crystal & space group & system & theory & remark & result \\
\hline
Ag$_{3}$RhMg$_{4}$ & P4/mmm & - & PBEsol & - & density of states within about 0.4 eV of the Fermi level 0.303 states/eV per atom \\
Ir$_{7}$Sc$_{4}$Ge$_{6}$ & Im$\bar{3}$m & Ti-on-Sc substitution, 1 in 8 & HSE06 & - & density of states within about 0.4 eV of the Fermi level 0.331 states/eV per atom \\
Al$_{2}$Mo$_{3}$C & P4$_{1}$32 & Cr-on-Mo substitution, 1 in 12 & r2SCAN & - & density of states within about 0.4 eV of the Fermi level 0.573 states/eV per atom; spin polarisation near the Fermi level 6.83 %; net spin moment of the cell 2.423 μB; largest spin moment on one atom 2.381 μB \\
Pd6AuCu2Sn3 & Pmmm & - & optB88-vdW & - & density of states within about 0.4 eV of the Fermi level 0.435 states/eV per atom \\
Mo$_{3}$S$_{3}$I & R$\bar{3}$ & Te-on-I substitution, 1 in 4 & r2SCAN-L & - & density of states within about 0.4 eV of the Fermi level 0.624 states/eV per atom \\
SnSiCo$_{6}$Ge$_{4}$ & P6/mmm & - & r2SCAN+rVV10 & doubtful & density of states within about 0.4 eV of the Fermi level 0.433 states/eV per atom \\
AlGa$_{4}$Ir & I4/mcm & - & r2SCAN & - & density of states within about 0.4 eV of the Fermi level 0.339 states/eV per atom; shear modulus (Hill average) 35.07 GPa; Young's modulus (Hill average) 95.15 GPa; elastic constant C11 171.5 GPa; elastic constant C12 49.27 GPa; elastic constant C13 83.83 GPa \\
SnIn$_{2}$Ba$_{5}$ & Fmmm & Zn-on-Sn substitution, 1 in 4 & PBEsol & - & density of states within about 0.4 eV of the Fermi level 1.088 states/eV per atom \\
La8As3P3N & R-3m & neutral La vacancy (5-fold site), 30-atom cell & r2SCAN & - & density of states within about 0.4 eV of the Fermi level 0.410 states/eV per atom \\
AlTa$_{4}$C$_{3}$ MAX phase & - & Pd-on-Ta substitution (6-fold site), 3.12% Pd & PBEsol & - & density of states within about 0.4 eV of the Fermi level 0.309 states/eV per atom \\
Al$_{4}$CrMn$_{3}$B$_{4}$ & Cm & - & PBEsol & - & density of states within about 0.4 eV of the Fermi level 0.536 states/eV per atom; energy of mixing from MnAlB and CrAlB in the Cmmm structure 2.730 meV/atom \\
WNb$_{3}$C$_{4}$ & R$\bar{3}$m & Mo-on-W substitution, 1 in 4 & AM05 & - & density of states within about 0.4 eV of the Fermi level 0.390 states/eV per atom \\